First-principles data

r²SCAN gives a C atom occupying an O lattice site (CO) in baddeleyite-type HfO$_2$ (O site, CN = 3 (Hf), d$_{avg}$ = 2.08 Å, M = 0 μB (q = +6), 1 μB (q = +5)) (remark: it has rearranged away from the named sites; one charge is never the lowest (negative U); an unsure charge correction; the host also self-traps holes; such energies were too low in their lab check) a Franck-Condon photoionization energy for hole release from charge +6 of 3.45 eV.